First-principles data

Calculations on Pt$_{5}$Co$_{4}$Fe in Pmmm, No. 47 with r²SCAN yield a partial DOS of Fe 3d states at E$_{F}$ per eV and Fe atom of 0.57, a partial DOS of Co 3d states at E$_{F}$ per eV and Co atom of 0.90 and a partial DOS of Pt 5d states at E$_{F}$ per eV and Pt atom of 0.26.

Calculations on Y2NiRh3Ge4 in P-4m2 with r²SCAN yield a partial DOS of Y 4d states at E$_{F}$ per eV and Y atom of 0.59, a partial DOS of Ni 3d states at E$_{F}$ per eV and Ni atom of 0.64, a partial DOS of Rh 4d states at E$_{F}$ per eV and Rh atom of 0.46, a partial DOS of Ge 4s states at E$_{F}$ per eV and Ge atom of 0.026 and a partial DOS of Ge 4p states at E$_{F}$ per eV and Ge atom of 0.23.

With r²SCAN, we obtain for MgCa$_{6}$Sr$_{3}$ in P2$_{1}$/m, No. 11 a partial DOS of Sr 4d states at E$_{F}$ per eV and Sr atom of 1.21 and a partial DOS of Ca 3d states at E$_{F}$ per eV and Ca atom of 0.81.

With r²SCAN, we obtain for Ca$_{3}$Sr$_{2}$Si$_{4}$ in P2$_{1}$/c, No. 14 a partial DOS of Sr 4d states at E$_{F}$ per eV and Sr atom of 0.59, a partial DOS of Ca 3d states at E$_{F}$ per eV and Ca atom of 0.47 and a partial DOS of Si 3p states at E$_{F}$ per eV and Si atom of 0.95.

With r²SCAN, we obtain for Li2PtH2 in Immm a partial DOS of Pt 5d states at E$_{F}$ per eV and Pt atom of 0.11 and a partial DOS of H 1s states at E$_{F}$ per eV and H atom of 0.010.

Calculations on CrBaN$_{3}$ in P2$_{1}$/m, No. 11 with r²SCAN yield a partial DOS of Ba 5d states at E$_{F}$ per eV and Ba atom of 0.027, a partial DOS of Cr 3d states at E$_{F}$ per eV and Cr atom of 0.24 and a partial DOS of N 2p states at E$_{F}$ per eV and N atom of 0.087.

Calculations on Ti$_{5}$Si$_{2}$Te in I4/mcm, No. 140 with r²SCAN yield a partial DOS of Ti 3d states at E$_{F}$ per eV and Ti atom of 0.95, a partial DOS of Si 3p states at E$_{F}$ per eV and Si atom of 0.086, a partial DOS of Te 5s states at E$_{F}$ per eV and Te atom of 0.007 and a partial DOS of Te 5p states at E$_{F}$ per eV and Te atom of 0.039.

Calculations on Al$_{3}$MgY$_{2}$ in P6$_{3}$/mmc, No. 194 with r²SCAN yield a partial DOS of Y 4d states at E$_{F}$ per eV and Y atom of 1.22 and a partial DOS of Al 3p states at E$_{F}$ per eV and Al atom of 0.33.

With r²SCAN, we obtain for Au$_{2}$MgY in Fm$\bar{3}$m, No. 225 a partial DOS of Y 4d states at E$_{F}$ per eV and Y atom of 0.93 and a partial DOS of Au 5d states at E$_{F}$ per eV and Au atom of 0.071.

Calculations on Zn$_{3}$Pt$_{2}$NiHf$_{3}$ in P$\bar{6}$2m, No. 189 with r²SCAN yield a partial DOS of Hf 5d states at E$_{F}$ per eV and Hf atom of 0.91, a partial DOS of Ni 3d states at E$_{F}$ per eV and Ni atom of 0.43, a partial DOS of Pt 5d states at E$_{F}$ per eV and Pt atom of 0.15 and a partial DOS of Zn 3d states at E$_{F}$ per eV and Zn atom of 0.013.

Calculations on GaPd$_{2}$Sr$_{8}$ in Cm, No. 8 with r²SCAN yield a partial DOS of Sr 4d states at E$_{F}$ per eV and Sr atom of 0.45, a partial DOS of Pd 4d states at E$_{F}$ per eV and Pd atom of 0.049, a partial DOS of Ga 4s states at E$_{F}$ per eV and Ga atom of 0.017 and a partial DOS of Ga 4p states at E$_{F}$ per eV and Ga atom of 0.85.

With r²SCAN, we obtain for Al$_{3}$NiMg$_{2}$ in P6$_{3}$/mmc, No. 194 a partial DOS of Ni 3d states at E$_{F}$ per eV and Ni atom of 0.26 and a partial DOS of Al 3p states at E$_{F}$ per eV and Al atom of 0.29.